Crystal	Space group	Functional	Result
CrTaO4	I41md	r2SCAN+U and HSE06	elastic constant (C11) 491 GPa; elastic constant (C12) 28.6 GPa; elastic constant (C13) 156 GPa; elastic constant (C33) 453 GPa; elastic constant (C44) 119 GPa; elastic constant (C66) 45.9 GPa
MgHgS₂	Pna2₁, no. 33	DFT (r2SCAN)	elastic constant (C11) 83.6 GPa; elastic constant (C12) 49.3 GPa; elastic constant (C13) 42.9 GPa; elastic constant (C22) 81.7 GPa; elastic constant (C23) 42.6 GPa; elastic constant (C33) 96.0 GPa
Ag₂AlBSe₄	I-4, no. 82	DFT (r2SCAN)	elastic constant (C16) 0.0 GPa
14H-silicon carbide	-	DFT (r2SCAN)	elastic constant (C11) 523 GPa; elastic constant (C12) 111 GPa; elastic constant (C13) 52.1 GPa; elastic constant (C33) 576 GPa; elastic constant (C44) 175 GPa; elastic constant (C14) -0.1 GPa
Ba2MoO5	Pna21	DFT (r2SCAN)	elastic constant (C44) 43.5 GPa; elastic constant (C55) 31.5 GPa; elastic constant (C66) 45.7 GPa
InAlP2	P-4m2	DFT (r2SCAN)	elastic constant (C11) 145 GPa; elastic constant (C12) 33.8 GPa; elastic constant (C13) 60.4 GPa; elastic constant (C33) 114 GPa; elastic constant (C44) 54.1 GPa; elastic constant (C66) 28.4 GPa
Nb₂NiRuSn₂	I-42d, no. 122	DFT (r2SCAN)	elastic constant (C11) 269 GPa; elastic constant (C12) 112 GPa; elastic constant (C13) 110 GPa; elastic constant (C33) 268 GPa; elastic constant (C44) 70.5 GPa; elastic constant (C66) 70.1 GPa
MgZn₇O₈	Cm, no. 8	DFT (r2SCAN)	elastic constant (C46) -0.2 GPa
TlSbP₂S₆	P2₁, no. 4	r2SCAN+rVV10 and r2SCAN	elastic constant (C11) 39.3 GPa; elastic constant (C12) 15.4 GPa; elastic constant (C13) 16.1 GPa; elastic constant (C22) 24.2 GPa; elastic constant (C23) 18.4 GPa; elastic constant (C33) 35.0 GPa
CaZnSi₂N₄	I-4, no. 82	DFT (r2SCAN)	elastic constant (C11) 327 GPa; elastic constant (C12) 98.3 GPa; elastic constant (C13) 146 GPa; elastic constant (C33) 163 GPa; elastic constant (C44) 134 GPa; elastic constant (C66) 77.2 GPa
PbBAsO5	P31	DFT (r2SCAN)	elastic constant (C11) 139 GPa; elastic constant (C12) 54.9 GPa; elastic constant (C13) 61.8 GPa; elastic constant (C33) 200 GPa; elastic constant (C44) 37.6 GPa; elastic constant (C14) -1.2 GPa
sodium tetrathiostannate (Na₄SnS₄)	P-42₁c, no. 114	DFT (r2SCAN)	elastic constant (C11) 42.4 GPa; elastic constant (C12) 11.4 GPa; elastic constant (C13) 17.3 GPa; elastic constant (C33) 61.3 GPa; elastic constant (C44) 7.9 GPa; elastic constant (C66) 14.3 GPa
Se₂O₂F₂	C2, no. 5	r2SCAN+rVV10 and r2SCAN	elastic constant (C44) 16.0 GPa; elastic constant (C55) 9.8 GPa; elastic constant (C66) 14.7 GPa; elastic constant (C15) -2.7 GPa; elastic constant (C25) 4.4 GPa; elastic constant (C35) -4.7 GPa
C₄H₇KO₆	Cc, no. 9	r2SCAN+rVV10 and r2SCAN	elastic constant (C44) 9.5 GPa; elastic constant (C55) 16.2 GPa; elastic constant (C66) 8.5 GPa; elastic constant (C15) -1.7 GPa; elastic constant (C25) -0.2 GPa; elastic constant (C35) -21.3 GPa
GaAlTe3	Cc	r2SCAN+rVV10 and r2SCAN	elastic constant (C11) 61.8 GPa; elastic constant (C12) 18.5 GPa; elastic constant (C13) 13.3 GPa; elastic constant (C22) 52.9 GPa; elastic constant (C23) 12.2 GPa; elastic constant (C33) 76.0 GPa
CuAlSeS	Cc, no. 9	DFT (r2SCAN)	elastic constant (C46) 0.3 GPa